First-principles data

At the mBEEF level, ScSb [P6_3/mmc, no. 194] shows a density of states within about 0.2 eV of the Fermi energy of 0.172 states/eV per atom.